With DFT (PBEsol), we obtain for InGaAl4P6 (space group P3m1) (-3% biaxial strain in the (0001) plane, other dimensions held) a calculated band gap of 0.64 eV.
With DFT-LDA, we obtain for orthorhombic Ti5Te (space group Cmmm) a calculated band gap of 0.00 eV.
Calculations on InAlS3 (space group Cc) with HSE06 hybrid DFT yield a calculated band gap of 2.83 eV.
Calculations on orthorhombic B3P2Sb (space group Imm2) (at p = 4 GPa) with HSE06 hybrid DFT yield a calculated band gap of 1.17 eV.